Calculated properties

At the rev-vdW-DF2 level, an ordered monolayer of the alcohol C10H5F17O (R-OH → RO* + ½ H2, R = 1H,1H,2H,2H-perfluorodecyl) on clean iridium (111) surface (2.24 molecules per nm², 1 per cell) (remark: not checked against measurements) shows a work function Φ of the uncoated substrate of 5.79 eV.
According to DFT (r2SCAN), Cr on the Ni site in orthorhombic Ni₂Si (dinickel silicide) [Pnma] (the lowest of the inequivalent sites) has a partial charge on chromium from Bader analysis of 0.79 e, an atomic magnetic moment of chromium of 2.74 Bohr magnetons, a relaxation volume ΔV_rel of 4.4 Å^3, a shortest Cr-Si interatomic distance of 2.45 Å and a shortest Cr-Ni interatomic distance of 2.54 Å.
At the HSE06 ΔSCF on r²SCAN+rVV10 geometries level, a surface N atom (bonded to 3 H and Si; donating an H bond to Br, donating 2 H bonds to N; level with the adsorbate-free surface's top heavy atom) beside reacted HBr (split into Br (with no bond to the surface) and H (on N)) on β-Si3N4(10-10) with 4.5 NH2 and 4.5 NH per nm² (coverage 0.76 per nm²) (remark: its lab check passed, but had no case like this; other products may be lower) shows a N 1s core-level binding energy (CLBE, from the surface's pre-adsorption vacuum level, aligned to one measured peak) of 404.34 eV and a ΔBE(N 1s) vs. the substrate peak of 2.94 eV.
According to r²SCAN-D4/SMD//B3LYP-D4, the H₃PO₄/H₃O⁺ pathway for Si–O cleavage of the SiO_xN_y model cluster Si(NH₂)(OH)₂-OSiH₃ in water (3 further explicit waters, etchant at 1 mol/L, its parts already together, an alternative to the lowest path found, associative path) (remark: this method missed its lab check) has a free energy of activation ΔG_act (25 °C, max. rise from reactants or any prior minimum) of 62.8 kJ/mol.